DFT results

When a (010)-oriented monoclinic CuGe2P3 surface (Cc) is calculated with DFT-r2SCAN, the surface energy is 0.88 J/m². When orthorhombic UO3 (Pnma) (spin-unpolarized) is calculated with DFT-r2SCAN, the density is 8.50 g/cm³ and the cohesive energy is 6.71 eV/atom. In the lab, UO3 (orthorhombic) shows a density of 7.29 g/cm³. When monoclinic ReO2Cl2 (C2/m) is calculated with r2SCAN+rVV10, the density is 5.07 g/cm³, the energy above competing phases is 48 meV/atom and the cohesive energy is 4.57 eV/atom. When CdI2-type MnI2 is calculated with r2SCAN+U+rVV10, the net moment per magnetic atom with spins free to turn is 0.00 μB. When monoclinic GaB3S4 (Pm) is calculated with a learned potential, on a structure that the potential relaxed and DFT didn't, the volume by a learned potential, on a structure that it relaxed and DFT didn't is 15.47 Å³ per atom, the formation energy by a learned potential, on a structure that it relaxed and DFT didn't is -0.419 eV per atom and the energy above rivals by a learned potential, on a structure that it relaxed and DFT didn't is 198 meV per atom. We ran DFT-PBE on hexagonal ScGd2B6 (P6/mmm) and found that its density is 6.76 g/cm³, its cohesive energy is 6.03 eV/atom and its states at Fermi level is 0.41 per eV per atom. We ran optB86b-vdW on rhombohedral CdNH3I2 (R3m) and found that its density is 3.65 g/cm³ and its energy above competing phases is 51 meV/atom. We ran DFT-r2SCAN on tetragonal Ir6Mn4P (I4/mmm) and found that its energy of formation is -0.42 eV per atom.